Simulation summary

A (100) slab of ZrIrSi (ca. 13 Å thick) was studied in optB88-vdW, where its work function equals 4.70 eV.
Within r2SCAN, a (110) slab of Ta2Ni3 in P4/nmm, no. 129 (film 6.6 angstroms in thickness) is found to have a work function of 4.68 eV.
Within rev-vdW-DF2, a (010) slab of Ta3NbV in C2/m, no. 12 (film 9.1 angstroms in thickness) is found to have a work function of 5.01 eV.
Within PBEsol, a (010) slab of MoPt5 in Cmmm, no. 65 (film 17.7 angstroms in thickness) is found to have a work function of 5.32 eV.
Within r2SCAN, a (11-20) slab of AgMnSe2 in R3m, no. 160 (film 5.5 angstroms in thickness) (remark: not the ground state) is found to have a work function of 5.17 eV.
Within r2SCAN, a (010) slab of In2Au2Sn in P2_1/m, no. 11 (film 4.7 angstroms in thickness) is found to have a work function of 4.33 eV.
Within HSE06, a (110) slab of TiPdAu in I4mm, no. 107 (film 9.4 angstroms in thickness) is found to have a work function of 4.64 eV.
Within r2SCAN, the (11-20) surface of LaYPS in R3m (8.1 Å film) is found to have a work function of 2.77 eV.
Within r2SCAN, the (110) surface of Ti5NiGa4 in P4/mmm (5.9 Å film) is found to have a work function of 4.14 eV.
Within PBEsol, the (311) surface of L12 Pd3Sn in Pm-3m (4.8 Å film) is found to have a work function of 4.73 eV.
Within r2SCAN, a (11-20) slab of TiNb2Ru3 in P-3m1, no. 164 (film 8.8 angstroms in thickness) is found to have a work function of 4.47 eV.
Within LDA, a (0001) slab of NiSe (nickel selenide) in P6_3/m, no. 176 (film 7.5 angstroms in thickness) is found to have a work function of 4.93 eV.